Calculated properties

crystal, space group, system, method, remark, result
adsorbate-free CoSi₂(111) cut to expose an intact Si-Co-Si sandwich layer, -, "C atom (bonded to O and 2 C, and to Si of the surface) of intact adsorbed hexafluoroacetylacetone (enol), adsorption density 0.91 nm⁻²", RPBE ΔSCF on r2SCAN+rVV10 geometries, not checked against measurements, "core-level C 1s binding-energy shift (relative to C bonded to O and 2 C in gaseous Hhfac, 1.31, 1.36 and 1.52 Å from its heavy neighbours, after adding the adsorbate-free surface's work function) -3.42 eV"
"H-transfer step from adsorbed (CH₃)₃CN to the W(110) surface, (CH₃)₃CN* → CH₃C(CH₂)(CH₃)N* + H*", -, -, harmonic transition-state theory on r2SCAN+rVV10//rev-vdW-DF2, the same calculation in rev-vdW-DF2 missed its lab check on barriers, "log10(k_1/s⁻¹), forward step, T = 200 °C 5.0; log10(k_1/s⁻¹), forward step, T = 300 °C 6.4; log10(k_1/s⁻¹), forward step, T = 400 °C 7.3; log10 k_b (s⁻¹ per site, unit coverages) at 300 °C 1.7"
rutile germanium(IV) oxide, -, "O vacancy adjacent to a N atom occupying an O lattice site (V_O–N_O), most stable configuration of each charge state", DFT (r2SCAN), not checked against measurements, "defect relaxation volume in charge state +1 at E_F = E_VBM 3.6 Å^3; relaxation volume at charge +1, Fermi level at the bottom of the conduction band 11.9 Å^3; biaxial strain coefficient of the formation energy ((001) plane, tensile strain positive) in charge state +1, Fermi energy at the valence-band maximum -63 meV/%; linear coefficient of E_f(ε) for uniaxial stress in the [100] direction, ε > 0 in tension, charge state +1, ε_F at the VBM -17 meV/%"
Si-terminated MnP-type RhSi(011) with one Si atom replaced by Br at a depth of 2.6 Å, -, lattice parameters b < a < c, RPBE on rescaled rev-vdW-DF2 geometries, "the same calculation in rev-vdW-DF2 missed its lab check on pure metals; reference state: a whole plane shifted sideways, so it may depend on the slab's size", energy change on moving the impurity to this site from an equivalent site 4.2 Å below the surface 0.59 eV
added hydrogen atom in amorphous Ti₃₇Al₂₇C₃₆, -, "one cell, deepest site, neighbors: Ti (1.83 Å), Ti (1.94 Å), Ti (1.99 Å), ZPE excluded", DFT (r2SCAN), not checked against measurements; a learned potential made the glass, energy change per atom on dissolving from H₂ gas into the most stable site -0.62 eV
clean C54-TiSi₂(001), -, "reaction Hf(NEtMe)4 → C12H31HfN4* + H* (by C-H scission, with further changes of bonds; Hf(NEtMe)4 = tetrakis(ethylmethylamido)hafnium), 1.57 nm² periodic slab model", r2SCAN+rVV10, not checked against measurements; other bonds change too; the slab has a lower form, "reaction energy with the products still adsorbed, referenced to the separated reactants -2.40 eV"
wurtzite gallium mononitride, -, "W interstitial (Wᵢ), N↑ − N↓ equivalent to 0 μB at q = +4 and 1 μB at q = +3, higher-lying local minimum at q = +3", DD-r2SCAN, such values missed their lab check, free-to-bound emission linewidth at 0 K (hole capture in charge state +3) 0.40 eV
amorphous InGaZnO4 of low density (4.75 g/cm³), -, "O atom (bonded to 2 In and 1 Ga; to 2 In, 1 Ga and 1 Zn without the defect; 2.91 Å from the defect) at interstitial H (charge -1; as H on metal; nearest metals Ga at 1.6 Å, In at 2.9 Å, Zn at 2.9 Å, In at 3.1 Å and Zn at 3.1 Å)", DFT (r2SCAN), "not checked against measurements; a learned potential made the glass; the structure isn't a minimum in HSE06; usually not the lowest form at this charge; includes a lasting rearrangement of the glass; without the cell's charged background, about 0.2 eV higher per unit of positive charge; with the core hole its sign may differ", initial-state O 1s core-level shift (CLS) from the mean O binding energy in the defect-free film -0.36 eV; initial-state chemical shift of the O 1s XPS binding energy from the same atom's defect-free value -0.32 eV
(101) surface of α-cristobalite SiO₂ with a single-silanol density of 4.9 nm⁻², -, "Hf atom (in C7H19HfN2O; bonded to O and 2 N, and to 2 O of the surface) of the adsorbed product of the step O-Hf(NEtMe)3* + MeOH → O-Hf(NEtMe)2(OMe)* + HNEtMe (earlier: Hf(NEtMe)4 binds at O-H and loses NEtMe as HNEtMe), adsorption density 0.61 nm⁻²", PBEsol ΔSCF on r2SCAN+rVV10 geometries, not checked against measurements; the product may have lower forms; less sure for a transition metal in a compound, Hf 4f7/2 binding energy shift relative to Hf bonded to 4 N in gas-phase Hf(NEtMe)4 0.89 eV
Ni(111) with adsorbed SiH₃OC(CH₃)(CHC(CH₃)(O)), -, -, r2SCAN+rVV10//rev-vdW-DF2, "the same calculation in rev-vdW-DF2 missed its lab check; a lower, chelated state may have been missed; some starts fell apart, so it may be short-lived", "binding energy to the surface (negative if bound) -0.98 eV; formation energy referenced to gas-phase CH₄, H₂O, SiH₄ and H₂ 4.85 eV"
LiTaO3, R3c, "LiNbO3-type structure, in shear on (0001) along [1-100], other stresses relaxed", HSE06 on r2SCAN geometries, on a coarse k-mesh that may miss the band edges, band-gap energy at the highest point of the r2SCAN stress–strain curve 5.43 eV
"hydroxylated monoclinic HfO2(-111), with 2.3 terminal OH and 2.3 bridging OH per nm²", -, "C atom (bonded to 3 H and C; one of 4 alike) of intact adsorbed Si(OEt)4, coverage 0.76 per nm²", r2SCAN+rVV10, -, interatomic distance between bonded C and H atoms 1.09 Å; bonded C–C distance 1.51 Å; height relative to the topmost heavy atom of the surface before adsorption 1.8 Å